Computed values

compound & symmetry & functional & ΔE$_f$ [eV atom⁻¹] \\
\hline
LiSnSb & F-43m & DFT-PBEsol & -0.23 \\
Cu$_3$ZnS$_8$ & #148 & DFT-r2SCAN & -0.25 \\